Simulation summary

Pa2Pb3O8 in I4/mmm, no. 139, gap: HSE06, wavelength: 589, thickness: 500 by HSE06, changed by as much as spin-orbit coupling changes PBE's -> bandgap calculated with spin–orbit coupling (SOC) 2.73 eV